α-quartz SiO2 (space group P3221), v_O-As_Si pair by DFT-HSE06 (remark: the host may rearrange around As_Si–v_O(+2); As_Si–v_O(+2) may not be converged; the host may rearrange around As_Si–v_O(+1)) → trap level Et − Ev (2+/+) 0.48 eV, trap depth Ec − Et (2+/+) 7.30 eV
Ba2ZrS4 (space group I4/mmm), v_S defect, reduced coordinates (0, 0, 0.16), position 4e by DFT-HSE06 (remark: further charges may be stable; The perfect crystal gains by a distortion that a defect or a carrier set off in another calculation, so it is probably unstable at 0 K, and these numbers are for the undistorted form) → trap level Et − Ev (2+/+) 1.34 eV, trap depth Ec − Et (2+/+) 0.01 eV, trap level Et − Ev (+/0) 1.36 eV, trap depth Ec − Et (+/0) 0.00 eV